Ni2Co3Fe (C2/m, no. 12) by PET-OMat-S (machine-learned potential) => K_0 180 GPa
Ge2Si5C (I-4, no. 82) by r2SCAN => K_0 110 GPa
PdRbCsH4 (I-4m2, no. 119) by HSE06 => K_0 12 GPa
In3Y3SeS5 (Cm, no. 8) by r2SCAN (remark: doubtful: this method may have relaxed the cell to another structure than the given one) => K_0 21 GPa
Bi2La3Se (P-3m1, no. 164) by PET-OMat-S (machine-learned potential) => K_0 53 GPa
Al4Fe5W (P4/mmm, no. 123) by EAM (force field) => K_0 81 GPa
Ni3MnSc2 (P63/mmc, no. 194) by MACE-MPA-0 (machine-learned potential) => K_0 121 GPa
InCs2Cl5 (I4mm, no. 107) by PET-OMat-S+D3(BJ) (machine-learned potential) => K_0 11 GPa
CrMgRbF6 (P312, no. 149) by PBEsol => K_0 38 GPa
Cd2Ba2SeS3O16 (P1, no. 1) by MACE-MPA-0 (machine-learned potential) => K_0 43 GPa
SnIn3Au4Cd4 (P-43m, no. 215) by PET-OMat-S (machine-learned potential) => K_0 60 GPa
AuPd6Fe2 (Fmmm, no. 69) by EAM (force field) => K_0 188 GPa